* adsorbed WO₂(C₂H₅)Cl on W(110): rev-vdW-DF2 (remark: some starts fell apart, so it may be short-lived) d_max(W-O) within the adsorbate 1.92 Å